zinc-blende GaP in F-43m, Ga on P's site, charge 0, spin 1, about C3v symmetry, nucleus: P with 4 Ga at 2.36 to 2.37 Å, 3.86 Å from the atom with the most spin, mean of 6 alike | hybrid DFT (HSE06) (remark: the ground state is unsure; the isotropic part lacks core polarization) | isotropic ³¹P hyperfine coupling a 33.8 MHz | axial ³¹P hyperfine coupling b (A∥ = a + 2b) 11.6 MHz
zinc-blende InP in F-43m, O on P's site next to O on P's site, charge +1, spin 1/2, about Cs symmetry, nucleus: P with 4 In at 2.55 to 2.62 Å, 2.62 Å from the atom with the most spin, mean of 2 alike | r2SCAN on HSE06 geometries (remark: this charge is never the stable one; the isotropic part lacks core polarization) | isotropic ³¹P hyperfine coupling a 166 MHz | axial ³¹P hyperfine coupling b (A∥ = a + 2b) 36.2 MHz